DFT results

Compound & Symmetry & Functional & Result \\
\hline
Ba$_2$CaF$_6$ & Immm & r2SCAN+SOC & spin splitting of the valence band 0.00 meV; spin-splitting coefficient α$_{VB}$ 0.00 eV Å; conduction-electron spin splitting 0.00 meV; conduction band spin splitting parameter α$_c$ 0.00 eV Å \\
BrInO$_4$Sb$_2$ & P4/mmm & r2SCAN+SOC & spin splitting of the valence band 0.00 meV; spin-splitting coefficient α$_{VB}$ 0.00 eV Å; conduction-electron spin splitting 0.00 meV; conduction band spin splitting parameter α$_c$ 0.00 eV Å \\
CaH$_5$La & I4$_1$md & r2SCAN+SOC & spin splitting of the valence band 0.00 meV; conduction-electron spin splitting 0.00 meV \\
1:2 ordered perovskite barium calcium niobate & - & r2SCAN+SOC & spin splitting of the valence band 0.00 meV; spin-splitting coefficient α$_{VB}$ 0.00 eV Å; conduction-electron spin splitting 0.00 meV; conduction band spin splitting parameter α$_c$ 0.00 eV Å \\